Compound & Space group & Case & Functional & Remark & Result \\
\hline
inverse spinel SnZn2O4 & P4_122, tetragonal & hydrogen on the oxygen site, on the 8d site with 3 Zn + 1 Sn neighbours at a mean 2.04 Å, in the growth that favours it most, with chemical potentials relative to the elements of -0.71 eV for H and -2.81 eV for O & r2SCAN with HSE06 band edges + a hydrogenic model with r2SCAN's band mass & not checked against measurements & ΔE_f(q = 0) with the Fermi energy at the VBM 2.14 eV \\
beta-Si3N4 & P6_3/m, hexagonal & antimony on the silicon site, in the growth that favours it most, with chemical potentials relative to the elements of 0 eV for Sb and -1.6 eV for Si & r2SCAN with HSE06 band edges & not converged with the cell's size; not checked against measurements & ΔE_f(q = +1) with the Fermi energy at the VBM 2.33 eV; ΔE_f(q = 0) with the Fermi energy at the VBM 5.68 eV; ΔE_f(q = -1) with the Fermi energy at the VBM 8.07 eV; ΔE_f(q = -2) with the Fermi energy at the VBM 13.14 eV; midgap formation energy 5.19 eV \\
wurtzite AlN & - & tungsten interstitial, with the pure elements as reservoirs & HSE06 & a lower state may be missing; the guest may have taken a host atom's site; a hybrid suits this metal reservoir poorly; not checked against measurements & ΔE_f(q = +4) with the Fermi energy at the VBM 1.53 eV \\
zinc-blende GaP & F-43m & interstitial Ti, in the growth that favours it most, with chemical potentials relative to the elements of -1.6 eV for Ti & r2SCAN with HSE06 band edges & a lower state may be missing; the defect may not keep this charge in a larger cell; not checked against measurements & ΔE_f(q = -2) with the Fermi energy at the VBM 9.10 eV \\
zinc-blende GeSi & F-43m & B on Ge's site, in the growth that favours it most, with chemical potentials relative to the elements of -0.06 eV for B and 0 eV for Ge & r2SCAN with HSE06 band edges & not checked against measurements & ΔE_f(q = -1) with the Fermi energy at the VBM 1.07 eV; midgap formation energy 0.52 eV \\
rhombohedral BaTiO3 & R3m & interstitial Ar, with the pure elements as reservoirs & HSE06 & a lower state may be missing; not checked against measurements & ΔE_f(q = +4) with the Fermi energy at the VBM 1.39 eV \\
alpha-MoTe2 & - & tin on the tellurium site, in the growth that favours it most, with chemical potentials relative to the elements of -0.21 eV for Sn and -0.35 eV for Te & r2SCAN+rVV10 with HSE06 band edges & the defect may not keep this charge in a larger cell; not checked against measurements & ΔE_f(q = +2) with the Fermi energy at the VBM 2.35 eV \\
sphalerite ZnSe & - & carbon on the zinc site, in the growth that favours it most, with chemical potentials relative to the elements of 0 eV for C and -1.7 eV for Zn & r2SCAN with HSE06 band edges & not checked against measurements & ΔE_f(q = +2) with the Fermi energy at the VBM 3.20 eV; ΔE_f(q = +1) with the Fermi energy at the VBM 3.85 eV; ΔE_f(q = 0) with the Fermi energy at the VBM 5.04 eV; ΔE_f(q = -1) with the Fermi energy at the VBM 6.93 eV; midgap formation energy 5.04 eV \\